crystal & system & functional & remark & result \\
\hline
homogeneous gas reaction NbCl$_{5}$ + SiHCl → Nb(SiHCl$_{2}$)Cl$_{4}$ (bond insertion) & - & ωB97X-D3(BJ) & an atom bridges the metal and another atom in the product & ΔS$_{rxn}$ at 298 K and 1 bar -160.3 J/(mol K); change in zero-point energy on reaction 11.3 kJ mol⁻¹ \\
reaction Ir(hfac)(CO)2* + O* → Ir(hfac)(CO)* + CO2* on Ir(111) precovered with 5.0 O per nm² & 1.61 nm² cell, hfac: hexafluoroacetylacetonate & optB88-vdW//rev-vdW-DF2 & the same calculation in rev-vdW-DF2 missed its lab check on clean surfaces' barriers; the barrier may be far too high, as the path may not begin at the reactant's lowest pose; the barrier may be too low, as DFT didn't follow the whole path; DFT didn't follow the whole path & energy barrier measured from the isolated adsorbed reactants 2.15 eV \\
Si on Ga's site with added H near the interface of Al2O3 on GaN(0001) & in the GaN, 0.9 Å away from interface 1 with Al$_{2}$O$_{3}$, gallium face (0001) & HSE & one site in one model; a metastable level; the passivant doesn't stay bonded at the defect; this method missed its lab check & E(+1/0) − E$_{V}$, with E$_{V}$ of GaN 1.08 eV \\
β-Ga$_{2}$O$_{3}$ & osmium at the gallium position ($\mathrm{Os_{Ga}}$), Ga site, CN = 6 (O), d$_{avg}$ = 2.00 Å, M = 3 μB (q = +2), 2 μB (q = +1) & DD-r²SCAN & the host also self-traps holes; such barriers missed their lab check, and real ones can be far lower & ΔE$_{b}$ for hole capture, q = +1 (classical, from potential energy curves along the configuration coordinate) 0.77 eV; ΔE$_{b}$ for h⁺ capture (Marcus), initial charge state +1 0.68 eV \\